With r2SCAN+U, we obtain for monoclinic K3CeAc2O6 in C2/m, No. 12 a calculated energy band gap of 1.3 eV.
With r2SCAN meta-GGA, we obtain for tetragonal Ag2Au9Ge in P4/mmm, No. 123 a product of resistivity and electron mean free path along the least favourable axis of 13.5 ×10⁻¹⁶ Ω m².
Calculations on tetragonal CaMgSi in P4/nmm, No. 129 with r2SCAN shifted to the HSE06 gap yield a long-wavelength refractive index of 3.91, a high-frequency relative permittivity of 15.3, a 589 nm refractive index of 5.42, a Δn(λ → ∞) of 0.185, a birefringence Δn at 589 nm of 0.345 and a direct absorption onset at α = 1 μm⁻¹ of 0.57 eV.
With r2SCAN + spin-orbit coupling, we obtain for tetragonal Ti3Co4Sn in P4/mmm, No. 123 a magnetocrystalline anisotropy constant of 0.033 MJ/m³, an E_MCA of 0.0056 meV per magnetic atom, a magnetocrystalline anisotropy field μ₀H_A of 0.20 T, a magnetic hardness parameter of 0.48, a theoretical (BH)_max of 35 kJ/m³ and a spin contribution to the magnetization of 0.42 T.
With r2SCAN meta-GGA, we obtain for tetragonal ScAg2 in I4/mmm, No. 139 (remark: metallic, and in good metals electrons carry most of the heat) an electronic heat conductivity λe at 300 K by the Wiedemann–Franz–Lorenz law of 79 W/mK, a bulk modulus divided by modulus of rigidity of 2.46, a compressional wave velocity of 4.43 km s⁻¹, a transverse speed of sound of 2.27 km s⁻¹, an average elastic wave velocity vm of 2.55 km s⁻¹, a Debye temperature of 286 K and a theoretical minimum κL of 0.71 W/mK.
With r2SCAN meta-GGA, we obtain for TiRuIrGa in F-43m a calculated energy band gap of 0.1 eV.
Calculations on monoclinic TlSbO2 in C2/c, No. 15 with r2SCAN+rVV10 yield a principal component of the electric field gradient at the oxygen site of 6.53 ×10²¹ V/m², a quadrupole asymmetry parameter for oxygen of 0.69, a size of the O NMR quadrupolar coupling CQ of 4.04 MHz and a highest NQR transition frequency for O of 1.12 MHz.
Calculations on orthorhombic Pd4SiP in Pnma, No. 62 with r2SCAN meta-GGA yield a palladium 4d occupation number per atom of 9.2, a normalized first moment of the occupied Pd 4d projected density of states about EF of -3.95 eV, a silicon 3p occupation number per atom of 2.8, a normalized first moment of the occupied Si 3p projected density of states about EF of -4.98 eV, a phosphorus 3p occupation number per atom of 3.5 and a normalized first moment of the occupied P 3p projected density of states about EF of -5.00 eV.
Calculations on monoclinic UVCl6 in C2/m, No. 12 with r2SCAN+U+rVV10 yield a hole DOS effective mass of 22 m₀, an effective density of states in the valence band at 300 K of 2.6e+21 cm^-3 and a spacing between the uppermost valence band and the next one of like spin of 0.00 eV.
With r2SCAN meta-GGA, we obtain for tetragonal BaPdZnSn2 in I-4m2, No. 119 an interband imaginary permittivity ε″ at 3 eV of 9.2 and an interband imaginary permittivity ε″ at 5 eV of 7.6.
With r2SCAN meta-GGA, we obtain for ThSiS in I4/mmm a R(450 nm) of 37 %, a R(550 nm) of 38 %, a R(633 nm) of 37 % and a R(650 nm) of 36 %.
Calculations on triclinic Ag3Ga4 in P-1, No. 2 with r2SCAN meta-GGA yield an absorption cross section per unit volume of a small sphere in water from 400 to 700 nm of 8.1 μm²/μm³ and an absorption cross section per unit volume of a small sphere in water from 700 to 1350 nm of 2.5 μm²/μm³.
With r2SCAN meta-GGA, we obtain for tetragonal YPt6In in P4/mmm, No. 123 a product of resistivity and electron mean free path along the least favourable axis of 13.0 ×10⁻¹⁶ Ω m².
Calculations on Ca2Nb2O7 in P-1 with r2SCAN meta-GGA yield a niobium 4d occupation number per atom of 2.6, a mean energy of the filled niobium 4d states measured from the valence band edge of -2.97 eV, an oxygen 2p occupation number per atom of 5.0 and a mean energy of the filled oxygen 2p states measured from the valence band edge of -1.73 eV.
Calculations on FrK2Sb in Fm-3m with HSE06 hybrid DFT yield a calculated minimum vertical gap between the valence and conduction bands of 1.41 eV, a calculated SOC-corrected band gap of 1.20 eV and a calculated minimum vertical band gap in the presence of SOC of 1.20 eV.
Calculations on monoclinic K5BaNbAs4 in Cc, No. 9 with r2SCAN+rVV10 yield a principal component of the electric field gradient at the barium site of -10.7 ×10²¹ V/m², a quadrupole asymmetry parameter for barium of 0.24, a size of the Ba NMR quadrupolar coupling CQ of 61.1 MHz, a highest NQR transition frequency for Ba of 30.9 MHz, a principal component of the electric field gradient at the niobium site of -1.22 ×10²¹ V/m² and a quadrupole asymmetry parameter for niobium of 0.92.